DFT results

- OH-terminated α-cristobalite SiO2(101) with 4.9 single Si-OH groups per nm², band of the Si-O stretch of O bonded to Hf and Si (mixed with the Hf-O stretch of O bonded to Hf and Si; one mode per cell) at the reacting site after the step O-HfI3* + H → O-HfI2* + HI (earlier: HfI4 binds at O-H and loses I as HI), cell area 1.6 nm²: PBEsol (remark: such values missed their lab check in r2SCAN+rVV10; the product may have lower forms) ω_harm 1003 cm-1